When ZnCdNbN3 (Cm, monoclinic) is calculated with r2SCAN, the mean bond length between the Nb site and its 4 nearest neighbours is 1.956 Å.